* near-interfacial V_O defect with one N atom added, a-HfO2 on a-SiO2, model #2, 1.0 Å into the a-HfO2 from interface 1: TASK (remark: one site in one model; the same calculation in HSE06 missed its lab check) thermodynamic transition level ε(+2/0) relative to the valence band maximum of amorphous HfO2 1.24 eV, thermodynamic transition level ε(0/-1) relative to the valence band maximum of amorphous HfO2 1.29 eV
* interstitial O near the interface of amorphous HfO2 on amorphous Al2O3, 5.1 Å into the amorphous Al2O3 from interface 2, bonded to 2 O at charge +2, bonded to 3 Al at charge -2: HSE06 (remark: one site in one model; includes a wider rearrangement of the stack; the defect moves or rebonds away from this site; not converged with the cell's size; this method missed its lab check) thermodynamic transition level ε(0/-2) relative to the valence band maximum of amorphous HfO2 1.29 eV, thermodynamic transition level (0/-2), energy below the conduction band minimum of amorphous HfO2 4.27 eV, thermodynamic transition level ε(0/-2) relative to the valence band maximum of amorphous Al2O3 1.15 eV, thermodynamic transition level (0/-2), energy below the conduction band minimum of amorphous Al2O3 4.29 eV
* N on O's site near the interface of amorphous HfO2 on amorphous InGa3Zn2O8, 5.5 Å into the amorphous HfO2 from interface 1, at a site bonded to 4 Hf: HSE06 (remark: one site in one model; a metastable level; includes a wider rearrangement of the stack; this method missed its lab check) thermodynamic transition level ε(+1/0) relative to the valence band maximum of amorphous HfO2 1.98 eV, thermodynamic transition level (+1/0), energy below the conduction band minimum of amorphous HfO2 3.57 eV